DFT results

BiSBr (space group Pnma)
functional: r2SCAN meta-GGA
m*_DOS,e: 1.73 m_e
electron effective mass along the lightest direction (r2SCAN): 0.30 m_e
electron effective mass in the heaviest direction: 1.71 m_e
CB to CB+1 separation ΔE at the CBM k-point: 0.18 eV
density of states effective mass of holes mdh: 2.41 m_e
smallest principal effective mass of holes: 1.72 m_e

stannite Cu2MnSnS4
functional: r²SCAN+rVV10
m*_DOS,e: 0.22 m_e
smallest principal value of the conduction-band effective mass tensor: 0.25 m_e
electron effective mass in the heaviest direction: 0.26 m_e
CB to CB+1 separation ΔE at the CBM k-point: 1.34 eV
density of states effective mass of holes mdh: 1.97 m_e
smallest principal effective mass of holes: 1.09 m_e

AsTeI (space group P3m1)
functional: r²SCAN+D4
m*_DOS,e: 0.97 m_e
smallest splitting between the lowest and next conduction bands near the conduction band minimum: 0.33 eV
smallest principal value of the conduction-band effective mass tensor: 0.51 m_e
electron effective mass in the heaviest direction: 0.82 m_e
CB to CB+1 separation ΔE at the CBM k-point: 0.38 eV
density of states effective mass of holes mdh: 3.39 m_e

NaNbS2 (space group R3m)
functional: r²SCAN+rVV10
m*_DOS,e: 2.13 m_e
smallest principal value of the conduction-band effective mass tensor: 0.45 m_e
electron effective mass in the heaviest direction: 0.79 m_e
CB to CB+1 separation ΔE at the CBM k-point: 1.01 eV
density of states effective mass of holes mdh: 0.65 m_e
smallest principal effective mass of holes: 0.56 m_e

BaHgSe2 (space group Pnma)
functional: r²SCAN+rVV10
m*_DOS,e: 0.26 m_e
smallest principal value of the conduction-band effective mass tensor: 0.15 m_e
electron effective mass in the heaviest direction: 0.43 m_e
CB to CB+1 separation ΔE at the CBM k-point: 0.63 eV
density of states effective mass of holes mdh: 0.83 m_e
smallest principal effective mass of holes: 0.22 m_e

NaZn3BO5 (space group P1)
functional: r2SCAN meta-GGA
m*_DOS,e: 0.34 m_e
smallest principal value of the conduction-band effective mass tensor: 0.33 m_e
electron effective mass in the heaviest direction: 0.36 m_e
CB to CB+1 separation ΔE at the CBM k-point: 4.36 eV
density of states effective mass of holes mdh: 11.30 m_e
smallest principal effective mass of holes: 3.82 m_e

Li2BaCaBi2 (space group P-3m1)
functional: r²SCAN+rVV10
m*_DOS,e: 1.18 m_e
smallest principal value of the conduction-band effective mass tensor: 0.30 m_e
electron effective mass in the heaviest direction: 1.02 m_e
CB to CB+1 separation ΔE at the CBM k-point: 1.44 eV
density of states effective mass of holes mdh: 0.24 m_e
smallest principal effective mass of holes: 0.09 m_e

HgCdO2 (space group R-3m)
functional: r²SCAN+rVV10
m*_DOS,e: 0.35 m_e
smallest principal value of the conduction-band effective mass tensor: 0.24 m_e
electron effective mass in the heaviest direction: 0.43 m_e
CB to CB+1 separation ΔE at the CBM k-point: 4.21 eV
density of states effective mass of holes mdh: 5.71 m_e
smallest principal effective mass of holes: 0.98 m_e

LiSrAs (space group Pnma)
functional: r²SCAN+rVV10
m*_DOS,e: 0.653 m_e
smallest principal value of the conduction-band effective mass tensor: 0.23 m_e
electron effective mass in the heaviest direction: 1.316 m_e
CB to CB+1 separation ΔE at the CBM k-point: 0.48 eV
density of states effective mass of holes mdh: 0.553 m_e
smallest principal effective mass of holes: 0.274 m_e

Sr2SnSiO6 (space group Fm-3m)
functional: r2SCAN meta-GGA
m*_DOS,e: 0.29 m_e
smallest principal value of the conduction-band effective mass tensor: 0.30 m_e
electron effective mass in the heaviest direction: 0.30 m_e
CB to CB+1 separation ΔE at the CBM k-point: 3.32 eV
density of states effective mass of holes mdh: 4.80 m_e
smallest principal effective mass of holes: 1.73 m_e

Cs2SrTa2O7 (space group R-3m)
functional: r2SCAN meta-GGA
m*_DOS,e: 0.59 m_e
smallest principal value of the conduction-band effective mass tensor: 0.49 m_e
electron effective mass in the heaviest direction: 0.67 m_e
CB to CB+1 separation ΔE at the CBM k-point: 1.27 eV
density of states effective mass of holes mdh: 7.29 m_e
smallest principal effective mass of holes: 4.70 m_e

Zn2AsPSe6 (space group R3)
functional: r²SCAN+rVV10
m*_DOS,e: 0.40 m_e
smallest principal value of the conduction-band effective mass tensor: 0.21 m_e
electron effective mass in the heaviest direction: 1.86 m_e
CB to CB+1 separation ΔE at the CBM k-point: 0.76 eV
density of states effective mass of holes mdh: 3.33 m_e
smallest principal effective mass of holes: 0.50 m_e

CaSb2O4 (space group C2/m)
functional: r²SCAN+rVV10
m*_DOS,e: 2.14 m_e
smallest principal value of the conduction-band effective mass tensor: 0.72 m_e
electron effective mass in the heaviest direction: 7.44 m_e
CB to CB+1 separation ΔE at the CBM k-point: 0.23 eV
density of states effective mass of holes mdh: 2.21 m_e
smallest principal effective mass of holes: 0.72 m_e

LiScPdSn (space group F-43m)
functional: r²SCAN+rVV10
m*_DOS,e: 4.71 m_e
smallest principal value of the conduction-band effective mass tensor: 0.91 m_e
electron effective mass in the heaviest direction: 0.91 m_e
CB to CB+1 separation ΔE at the CBM k-point: 1.13 eV
density of states effective mass of holes mdh: 2.01 m_e
smallest principal effective mass of holes: 0.37 m_e

CuNbO3 (space group R3c)
functional: r2SCAN meta-GGA
m*_DOS,e: 3.06 m_e
smallest principal value of the conduction-band effective mass tensor: 0.61 m_e
electron effective mass in the heaviest direction: 1.32 m_e
CB to CB+1 separation ΔE at the CBM k-point: 0.76 eV
density of states effective mass of holes mdh: 11.36 m_e
smallest principal effective mass of holes: 2.89 m_e

InGa2AlSb4 (space group Pmn2_1)
functional: r²SCAN+rVV10
m*_DOS,e: 0.26 m_e
electron effective mass in the heaviest direction: 1.60 m_e
CB to CB+1 separation ΔE at the CBM k-point: 0.11 eV
density of states effective mass of holes mdh: 0.48 m_e
largest principal effective mass of holes: 1.47 m_e
smallest splitting between the lowest and next conduction bands near the conduction band minimum: 0.10 eV